Computed values

crystal, symmetry, system, method, remark, result
Ru(tmm)(CO)3 adsorbed on Al-terminated RuAl(100) precovered with 14.9 Al per nm², -, "1.61 nm² cell, tmm: trimethylenemethane", RPBE//rev-vdW-DF2, the same calculation in rev-vdW-DF2 missed its lab check on clean surfaces; the surface itself rearranges; an adsorbed state may be short-lived; the layer is metastable; it binds differently on the clean surface, adsorption energy penalty vs. the clean surface (positive = weaker binding) 1.28 eV
a-Al2O3 (OH coverage 7.2 nm⁻²) after O-H(surf) + Ru(PhEt)(Et-chd)(g) → O-Ru(PhEt)(Et-chd·H)(surf), -, "reaction Ru(PhEt)(Et-chd·H)* + H2 → RuH(PhEt)(Et-chd·H)* + H* (with that H on an atom that held the fragment), 1.11 nm² cell", optB88-vdW//r2SCAN+rVV10, not checked against measurements; a lower path may exist; one patch of a glass that a learned potential made; the reference surface relaxed to a lower form; the slab has a lower form; the surface rearranged as it relaxed, energy of the transition state with respect to the separated reactants 0.72 eV
Mo((CH3)3CN)2(N(CH3)2)2 adsorbed on Mo(111), -, -, rev-vdW-DF2, "this method missed its lab check on binding energies; some starts fell apart, so it may be short-lived", "ΔG_ads (harmonic approximation, 200 °C, 10 Pa) -2.86 eV; ΔG_ads (harmonic approximation, 300 °C, 10 Pa) -2.45 eV; ΔG_ads (harmonic approximation, 400 °C, 10 Pa) -2.04 eV"
"TiN (100), bare", -, "reaction MoO2Cl2 → MoO2Cl* + Cl* at a full inhibitor layer of pivalic acid (bound by tBuCOOH → C5H9O2* + ½ H2; 3.9 per nm²), 1.78 nm² cell", r2SCAN+rVV10, its electronic state is in doubt; the reference layer relaxed to a lower form, net Bader charge of the reacting Ti atom at the TS 1.94 e; net Bader charge of the reacting Mo atom at the TS 2.22 e; net Bader charge of the reacting Cl atom at the TS -0.70 e
In_Si defect in the topmost plane of the Si-terminated (111) surface of CoSi2, -, -, r2SCAN+rVV10 on rescaled rev-vdW-DF2 geometries, the same calculation in rev-vdW-DF2 missed its lab check on pure metals; the thin clean slab is slightly more stable with its upper planes slid, substitution energy E_sub with InH3 gas minus 3/2 H2 as the In reservoir and solid Si as the Si reservoir -1.65 eV; energy change on moving the impurity to this site from an equivalent site 6.1 Å below the surface -1.73 eV
cubic Li2AuGa, "F-43m, no. 216", -, DFT-PBEsol, not checked against measurements, λ 0.444; transport electron-phonon coupling constant λtr 0.441; ωln (log-averaged phonon frequency) 12.7 meV
RuH(PF2)(PF3)2* dissociation to Ru(PF2)(PF3)2* + H* at the (0001) surface of ruthenium, -, -, rev-vdW-DF2, this method missed its lab check, energy barrier for the surface reaction from the adsorbed initial state 0.24 eV
GeSe2 in the amorphous state, -, "reaction Se-Se + HF → Se-F + H-Se of one molecule with one Se-Se bond, at one 2.31 Å bond picked as typical, with the attacked Se bonded to 1 Se and 1 Ge, and the leaving Se to 1 Se and 1 Ge at an angle of 100° to the bond", rev-vdW-DF2 on r2SCAN+rVV10 geometries, "barely checked against measurements; a learned potential made the glass; probably about 0.2 eV too low, to judge by coupled cluster on molecules; the attacked bond doesn't fully break", ETS (vs. free gas + empty glass) 1.56 eV; ΔE‡ relative to the molecule's lowest minimum beside the bond 1.93 eV
"wurtzite AlN with Y on 25% of the cation sites, with the dopants filling whole columns along c", -, "stress-free, Al36Y12N48 cell, lowest unconstrained path found for polarization reversal in 48 formula units", DFT-PBEsol, not checked against measurements, switching barrier Eb 75.6 meV per formula unit
Ir on Mo's site in free-standing monolayer 2H-MoSe2, -, -, r2SCAN+rVV10 with spin–orbit coupling, such values missed their lab check, trap level Et − Ev (0/-) 1.34 eV; trap depth Ec − Et (0/-) 0.12 eV; defect level ε(0/-1) with respect to the vacuum level -4.14 eV; trap level Et − Ev (-/2-) 2.05 eV; trap depth Ec − Et (-/2-) -0.58 eV; defect level ε(-1/-2) with respect to the vacuum level -3.44 eV
CH3CH2CH3* dissociation to CH3CH2CH2* + H* at the (0001) surface of cobalt, -, -, harmonic transition-state theory on rev-vdW-DF2, this method missed its lab check on barriers, "log10(kf/s⁻¹) at 200 °C 4.3; log10(kf/s⁻¹) at 300 °C 5.6; log10(kf/s⁻¹) at 400 °C 6.6; log10(k_rev/s⁻¹) at 300 °C, per site at unit coverages 5.7; log10 of the reactive uptake coefficient per gas-surface collision at T = 300 °C -6.7"
bare copper(111), -, "bis(ethylcyclopentadienyl)ruthenium adsorbed on a full inhibitor layer of acetylacetone (enol) (bound by Hacac → C5H7O2* + ½ H2; 2.7 per nm²), 1.48 nm² cell", rev-vdW-DF2//r2SCAN+rVV10, not checked against measurements, "adsorption energy of the intact molecule, negative when bound -0.61 eV"
Si(110) surface with each topmost Si atom bonded to one F atom, -, "etch step (*Si)(*SiF)2SiF + HF(g) → (*Si)(*SiF)SiF2 + *SiHF (HF breaking the Si-Si chain bond), 1.25 nm² cell", r2SCAN+rVV10, this method missed its lab check on barriers, "reaction barrier measured from the adsorbed initial state 1.90 eV; energy of the transition state with respect to the infinitely separated reactants 1.62 eV; backward activation energy Ea,b 2.00 eV; Ea,overall (largest value of later-state energy minus earlier-state energy) 1.90 eV"
(3 NH2 + 1 NH3) per 4 top Al atoms on AlN(0001), -, "methoxo(methyl)bis(methylcyclopentadienyl)hafnium adsorbed, 1.00 nm² cell", rev-vdW-DF2//r2SCAN+rVV10, not checked against measurements; the polar slab has an unscreened field, "adsorption energy of the intact molecule, negative when bound -0.72 eV"
reaction ScHCp2* → ScCp2* + H* on Al/Sc-terminated Al3Sc(111), -, -, optB88-vdW//rev-vdW-DF2, the same calculation in rev-vdW-DF2 missed its lab check, energy barrier for the surface reaction from the adsorbed initial state 0.19 eV
a-In-Zn-O (cation ratio In:Zn = 1:3), -, "H atom (of a hydroxyl; nearest O at 1.014 and 1.49 Å; its O has Zn at 1.97 Å (which has 4 O), Zn at 1.99 Å (5 O), Zn at 2.02 Å (3 O)) at interstitial H (charge -1; as a hydroxyl; nearest metals Zn at 2.2 Å, Zn at 2.3 Å, Zn at 2.4 Å, Zn at 2.6 Å and In at 2.8 Å)", HSE06 on r2SCAN geometries, "such values missed their lab check, which had only other elements; a learned potential made the glass; it may ionize in a larger cell; metals trap two of the electrons, and in HSE06 such forms are almost never as stable as charge +1", ²H quadrupole coupling constant C_Q 0.161 MHz; quadrupole asymmetry parameter η 0.06
gas-phase dissociation TiF4(thf) → TiF3(thf) + F, -, thf: tetrahydrofuran, r2SCAN-D4//ωB97X-D3(BJ), not checked against measurements, ΔE_diss(0 K) 5.86 eV
"Si3Ge:Bi (P-4m2, [Bi] = 2.5×10²⁰ cm⁻³, 0.694% of Si sites)", -, "ordered alloy, periodic array of neutral dopants, site beside 2 Si and 2 Ge, at the undoped r2SCAN lattice, site symmetry mm2, no spin-orbit coupling", DFT (r2SCAN), "not checked against measurements; another form is close in energy, and other methods may prefer it; the sampled k-points may miss some valleys", Fermi energy measured from the bottom of the conduction band 0.248 eV
"aminated monoclinic HfO2(001), with 3.8 bridging NH2 and 3.8 bridging OH per nm²", -, "surface Hf atom (bonded to 5 O and N, and to N of the adsorbate; 1.1 Å below the adsorbate-free surface's top heavy atom) beside the adsorbed product of the step N-H* + Hf(NMe2)4 → N-Hf(NMe2)3* + HNMe2, coverage 0.95 per nm²", r2SCAN ΔSCF on r2SCAN+rVV10 geometries, "its lab check passed, but had no case like this; the surface is metastable, as it has a lower form; its calibration, in a metal, may not carry over; the product may have lower forms; less sure for a transition metal in a compound", "EB(Hf 4f7/2) (adsorbate-free surface E_vac = 0, calibrated to one experimental line) 20.57 eV"
aqueous reaction HCl + [Si(OH)3(OAl(OH)3)]⁻ → Si(OH)4 + [AlCl(OH)3]⁻, -, "undissociated molecules at 1 mol/L in pure water, no explicit solvent", LC-ωPBE-D3(BJ)/SMD//B3LYP-D4, checked against only a few measurements, Gibbs free energy change for the reaction at 25 °C -28.0 kJ/mol
gaseous SiF(OH), -, name: fluoro(hydroxo)silicon, binary-encounter-Bethe (BEB) theory on Hartree-Fock orbitals with an ωB97M-V threshold, not checked against measurements, total electron impact ionisation cross-section at 100 eV 5.32 Å²; total electron impact ionisation cross-section at 200 eV 4.49 Å²; total electron impact ionisation cross-section at 500 eV 2.79 Å²; total electron impact ionisation cross-section at 1000 eV 1.73 Å²
a-InGaZnO (In:Ga:Zn = 5:1:6), -, "Zn atom (bonded to 4 O; 2.39 Å from the defect) at interstitial H (charge +1; as a hydroxyl; nearest metals Zn at 2.4 Å, Zn at 2.4 Å, In at 2.5 Å, Zn at 2.8 Å and In at 2.9 Å)", HSE06 on r2SCAN geometries, such values missed their lab check; a learned potential made the glass, zinc-67 quadrupolar coupling C_Q 14.2 MHz
gas-phase dissociative electron attachment e⁻ + CdMe2 → CdMe⁻ + CH3, -, -, ωB97M-V//ωB97X-D3(BJ), not checked against measurements, thermodynamic threshold energy at 0 K 1.81 eV
aqueous cleavage of the Ge-S bond of Ge(OH)3-SGeH3 (a cluster model of sulfur-passivated germanium) by H3PO4, -, "3 further explicit waters, etchant at 1 mol/L, a second alternative to the lowest path found, associative path", r2SCAN-D4/SMD//B3LYP-D4, this method missed its lab check, "effective activation Gibbs energy at 25 °C (maximum rise above the lowest preceding minimum, reactants included) 83.7 kJ/mol"